Simulation summary

Calculations on the (101) surface of AgBiF4 (I41/amd) (ending in half a plane of F over Ag, from the bulk band edges) with HSE06 hybrid DFT yield an ionization potential of 7.49 eV.
With r2SCAN+rVV10, we obtain for a (011) slab of monoclinic Ba2P2S6 (P21/c) (terminated by BaS over S, from the bulk band edges) an ionization potential of 5.86 eV.
With HSE06 hybrid DFT, we obtain for a (310) slab of orthorhombic AgNbO7Se2 (Cmcm) (terminated by OSe (out of O2Se) over 2 O, half a layer of Ag, Se, 2 O, O (out of O2Se) and Nb2O2, from the bulk band edges) an ionization potential of 6.25 eV.
With HSE06 hybrid DFT, we obtain for the (121) surface of YCrO3 (Pnma) (ending in O over 3 O, from the bulk band edges) an ionization potential of 6.70 eV.
Calculations on a (001) slab of triclinic Co3Mg2O8 (P-1) (terminated by Mg over 4 O, from the bulk band edges) with r2SCAN+U yield an ionization potential of 6.92 eV.
With HSE06 hybrid DFT, we obtain for the (001) surface of AgBF4 (Pnma) (ending in F over F and Ag, from the bulk band edges) an ionization potential of 8.93 eV.
With r2SCAN meta-GGA, we obtain for the (011) surface of Na2CrO4·4H2O (P21/c) (ending in H over H and Na2O3, from the bulk band edges) an ionization potential of 6.99 eV.
With r2SCAN+rVV10, we obtain for the (0001) surface of BiSb3Te6 (R-3m) (ending in 4 Te over BiSb3, from the bulk band edges) an ionization potential of 4.77 eV.